Simulation summary

crystal, space group, functional, volume per atom [Å³ per atom]
monoclinic C14H9N3O3, "P2_1, no. 4", r2SCAN+rVV10, 10